crystal & space group & case & functional & result \\
\hline
Sc4In2O9 & P-3c1 & interstitial O & r2SCAN with HSE06 band edges & zero phonon line (electron capture at charge -1) 2.84 eV; relaxation energy (electron capture at charge -1) 1.70 eV; emission peak if radiative (electron capture at charge -1) 1.14 eV; emission width at 300 K (electron capture at charge -1) 0.86 eV \\
Nb5Ta(110) surface & Cmmm, no. 65 & terminated by a half-occupied layer of Nb over Nb, Nb and Ta & r²SCAN & surface energy 2.53 J/m2 \\